First-principles data

Task: estimate the r2SCAN+rVV10 result for SiH2(NEt2)2 adsorbed on Mo(110), with half a layer of O in threefold hollows (2×1) (coverage 0.55 per nm², intact) (remark: at best metastable, as a reacted form is lower in r2SCAN+rVV10).
Answer: shortest bond length between an H atom of the adsorbate and an Mo atom of the surface 1.94 Å, largest change in Si-H bond length on adsorption 0.153 Å, largest change in Si-N bond length on adsorption -0.024 Å and largest change in C-N bond length on adsorption 0.011 Å